DFT results

With PBEsol ΔSCF on r2SCAN+rVV10 geometries, we obtain for a surface Ir atom (bonded to 9 Ir, and to Cl of the adsorbate; 1.2 Å below the adsorbate-free surface's top heavy atom; one of 2 alike) beside intact adsorbed TiCl4 on p(2×2)-O/Ir(111) (0.25 ML, fcc hollow) (θ = 0.98 nm⁻²) (remark: its lab check passed, but had no case like this) a core-level Ir 4f7/2 binding energy (from the Fermi level, calibrated to one measured line) of 60.50 eV and a core-level Ir 4f7/2 binding-energy shift (relative to the substrate's own line) of -0.30 eV.